First-principles data

Within r2SCAN, Ca4C3S (P1) is found to have a principal component of the electric field gradient at the sulfur site of 0.78 ×10²¹ V/m², an electric field gradient asymmetry η at the sulfur nucleus of 0.79, a magnitude of the S quadrupole coupling constant of 1.31 MHz and a highest ν_NQR(S) of 0.718 MHz.

Al2IrRhNi2Ti2 (P-4m2) was studied in r2SCAN, where its bulk elastic modulus equals 200 GPa.